Crystal & System & Method & Remark & Thermochemical threshold at 0 K [eV] \\
\hline
gas-phase dissociative electron attachment e⁻ + SnCl3(acac) → SnCl2(acac)⁻ + Cl & acac: acetylacetonato & B2GP-PLYP-D3(BJ)//ωB97X-D3(BJ) & not checked against measurements & -0.01 \\
the gas-phase dissociative ionization e⁻ + i-C3F7OCH3 → CF3CF(O)CF3 + CH3⁺ + 2 e⁻ & parent molecule: heptafluoroisopropyl methyl ether & PBE0-D3(BJ)//ωB97X-D3(BJ) & - & 13.50 \\
the gas-phase dissociative electron attachment e⁻ + SiMe3Br → SiMe3 + Br⁻ & - & r2SCAN-D4//ωB97X-D3(BJ) & not checked against measurements & 0.92 \\
gas-phase ion-pair formation e⁻ + SiH3CH2SiH2Me → SiH3CH2SiHCH3⁺ (rearranged) + H⁻ + e⁻ & parent molecule: 1,3-disilabutane & CCSD(T)//ωB97X-D3(BJ) & not checked against measurements & 9.50 \\
the gas-phase dissociative electron attachment e⁻ + CH3CF=CH2 → CH2=CF⁻ + CH3 & parent molecule: 2-fluoropropene & r2SCAN-D4//ωB97X-D3(BJ) & not checked against measurements & 2.92 \\
gas-phase dissociative ionization e⁻ + GeCl3(OEt) → GeCl2(OEt)⁺ + Cl + 2 e⁻ & - & r2SCAN-D4//ωB97X-D3(BJ) & not checked against measurements & 11.77 \\
gas-phase DEA reaction SnHI + e⁻ → SnI + H⁻ & - & r2SCAN-D4//ωB97X-D3(BJ) & not checked against measurements & 1.73 \\
gas-phase DEA reaction AlHFCl + e⁻ → AlHF + Cl⁻ & - & B2GP-PLYP-D3(BJ)//ωB97X-D3(BJ) & not checked against measurements & 1.53 \\
the gas-phase dissociative electron attachment e⁻ + Ni(O)H → NiH⁻ + O & - & B2GP-PLYP-D3(BJ)//ωB97X-D3(BJ) & not checked against measurements; a ground state's spin is unsure & 2.74 \\
gas-phase dissociative electron attachment e⁻ + Rh(acac) → Rh + acac⁻ & acac: acetylacetonato & r2SCAN-D4//ωB97X-D3(BJ) & not checked against measurements; a ground state's spin is unsure; an atom's spin-orbit lowering may be too small & 0.69 \\
gas-phase DEA reaction BF$_{2}$(OH$_{2}$) + e⁻ → BF(OH$_{2}$) + F⁻ & - & PBE0-D3(BJ)//ωB97X-D3(BJ) & not checked against measurements; a ligand is only loosely held, with no true bond & 2.02 \\
the gas-phase dissociative electron attachment e⁻ + SiHCl2I → SiHCl2⁻ + I & - & r2SCAN-D4//ωB97X-D3(BJ) & not checked against measurements & 0.90 \\
the gas-phase dissociative electron attachment e⁻ + GeH(CF3) → GeH⁻ + CF3 & - & PBE0-D3(BJ)//ωB97X-D3(BJ) & not checked against measurements & 1.33 \\
gas-phase dissociative electron attachment e⁻ + ZrF(NMe2)2 → ZrF(NMe2)⁻ + NMe2 & - & PBE0-D3(BJ)//ωB97X-D3(BJ) & not checked against measurements & 3.35 \\
polar dissociation of an isolated GaH(NH$_{2}$)$_{2}$ molecule to Ga(NH$_{2}$)$_{2}$⁺ and H⁻ by electron impact & - & CCSD(T)//ωB97X-D3(BJ) & not checked against measurements & 9.51 \\
gas-phase dissociative ionization e⁻ + AgCl(PMe3) → AgCl⁺ + PMe3 + 2 e⁻ & - & ωB97M-V//ωB97X-D3(BJ) & not checked against measurements & 11.61 \\